DFT results

Pt₂Sc₇S₂ (space group Imm2) / r2SCAN / plasma frequency: 2.12 eV / rms Fermi velocity: 2.15 ×10⁵ m/s / resistivity times mean free path: 24.9 ×10⁻¹⁶ Ω m² / lowest plasma frequency: 0.88 eV / highest plasma frequency: 3.34 eV / resistivity times mean free path along best axis: 10.5 ×10⁻¹⁶ Ω m²